* InGaAlP3 (P3m1, trigonal): GGA-PBEsol C13 42.15 GPa, C33 156.7 GPa, C44 36.94 GPa
* HfTiN2 (P-6m2, hexagonal): GGA-PBEsol C13 130.4 GPa, C33 607.6 GPa, C44 109.1 GPa, Poisson's ratio (Hill) 0.261, polycrystalline longitudinal elastic wave velocity v_l 6.966 km/s, aggregate shear-wave velocity V_S 3.962 km/s
* Hf3Zr (P-6m2, hexagonal): GGA-PBE C13 67.62 GPa, C33 191.7 GPa, C44 47.45 GPa, Poisson's ratio (Hill) 0.288, polycrystalline longitudinal elastic wave velocity v_l 3.913 km/s, aggregate shear-wave velocity V_S 2.134 km/s
* TaMoC2 (P-6m2): GGA-PBEsol C13 163.9 GPa, C33 829.3 GPa, C44 171.5 GPa, Poisson's ratio (Hill) 0.262, polycrystalline longitudinal elastic wave velocity v_l 7.150 km/s, aggregate shear-wave velocity V_S 4.059 km/s
* Ti2Pt2GeSi (R3m, rhombohedral): GGA-PBEsol C13 113.0 GPa, C33 294.1 GPa, C44 60.97 GPa, Poisson's ratio (Hill) 0.325, polycrystalline longitudinal elastic wave velocity v_l 5.259 km/s, aggregate shear-wave velocity V_S 2.680 km/s
* Li2IrReO6 (R-3, rhombohedral): GGA-PBE C13 122.8 GPa, C33 237.4 GPa, C44 119.8 GPa
* SnBiSbTe4 (R3m, rhombohedral): optB88-vdW C13 21.22 GPa, C33 37.61 GPa, C44 25.14 GPa, Poisson's ratio (Hill) 0.241
* LiNbO3-type MgSiO3: GGA-PBEsol C13 117.2 GPa, C33 382.7 GPa, C44 141.7 GPa, Poisson's ratio (Hill) 0.236, polycrystalline longitudinal elastic wave velocity v_l 10.45 km/s, aggregate shear-wave velocity V_S 6.142 km/s [experiment: MgSiO3 (bridgmanite, Pnma): transverse speed of sound = 6.69 km/s; MgSiO3 (orthorhombic): Poisson's ratio = 0.216 (single crystal, 298 K, Hill average from single-crystal elastic constants, Brillouin scattering); MgSiO3 (perovskite, Pnma): longitudinal speed of sound = 10.94 km/s (298 K)]
* TaMoN2 (P3m1, trigonal): GGA-PBEsol C13 255.3 GPa, C33 531.6 GPa, C44 23.86 GPa, Poisson's ratio (Hill) 0.404, polycrystalline longitudinal elastic wave velocity v_l 5.691 km/s, aggregate shear-wave velocity V_S 2.287 km/s
* HgZnS2 (P3m1, trigonal): GGA-PBEsol C13 48.40 GPa, C33 128.1 GPa, C44 19.91 GPa, Poisson's ratio (Hill) 0.349, polycrystalline longitudinal elastic wave velocity v_l 3.945 km/s, aggregate shear-wave velocity V_S 1.901 km/s
* NiCuAl2 (P4/mmm): GGA-PBE C13 118.8 GPa, C33 168.5 GPa, C44 105.5 GPa
* TiSiC2 (P3m1): GGA-PBEsol C13 109.1 GPa, C33 364.6 GPa, C44 39.53 GPa
* TiMoS2Te2 (P-6m2, hexagonal): PBE+D3(BJ) C13 23.88 GPa, C33 74.92 GPa, C44 15.84 GPa, maximum atom-resolved spin moment 0.202 Bohr magnetons, Poisson's ratio (Hill) 0.295
* ScAlO3 (R3c, rhombohedral): LDA C13 108.0 GPa, C33 262.8 GPa, C44 110.4 GPa, Poisson's ratio (Hill) 0.272, polycrystalline longitudinal elastic wave velocity v_l 9.064 km/s, aggregate shear-wave velocity V_S 5.073 km/s [experiment: ScAlO3 (perovskite, Pnma): longitudinal speed of sound = 10.08 km/s (isotropic aggregate value), transverse speed of sound = 5.72 km/s (isotropic aggregate)]
* Al2SbAs (P-4m2, tetragonal): GGA-PBEsol C13 46.40 GPa, C33 91.85 GPa, C44 42.20 GPa
* MoSeTe (R3m, rhombohedral): PBE+D3(BJ) C13 21.11 GPa, C33 61.50 GPa, C44 23.91 GPa, Poisson's ratio (Hill) 0.217
* TaVRu2 (P4/mmm, tetragonal): GGA-PBEsol C13 226.0 GPa, C33 362.8 GPa, C44 82.62 GPa, Poisson's ratio (Hill) 0.361, polycrystalline longitudinal elastic wave velocity v_l 5.531 km/s, aggregate shear-wave velocity V_S 2.582 km/s
* GeSb2Se2Te2 (R3m, rhombohedral): rev-vdW-DF2 C13 23.23 GPa, C33 41.42 GPa, C44 25.91 GPa, Poisson's ratio (Hill) 0.247
* Ga2AlP2As (P3m1, trigonal): GGA-PBEsol C13 39.35 GPa, C33 162.8 GPa, C44 41.59 GPa
* Li2NbBiO6 (R-3, rhombohedral): GGA-PBEsol C13 93.35 GPa, C33 206.0 GPa, C44 89.61 GPa, Poisson's ratio (Hill) 0.249, polycrystalline longitudinal elastic wave velocity v_l 6.145 km/s, aggregate shear-wave velocity V_S 3.552 km/s
* BiSbSe2Te (R3m, rhombohedral): PBE+D3(BJ) C13 26.32 GPa, C33 47.76 GPa, C44 33.14 GPa
* TaWC (P3m1, trigonal): GGA-PBEsol C13 198.1 GPa, C33 548.6 GPa, C44 165.4 GPa
* CdZn2In2O6 (R3m, rhombohedral): GGA-PBEsol C13 96.26 GPa, C33 205.3 GPa, C44 29.61 GPa, Poisson's ratio (Hill) 0.384
* TiAgAl2 (P4/mmm): GGA-PBEsol C13 104.9 GPa, C33 137.1 GPa, C44 78.74 GPa, Poisson's ratio (Hill) 0.313, polycrystalline longitudinal elastic wave velocity v_l 5.799 km/s, aggregate shear-wave velocity V_S 3.023 km/s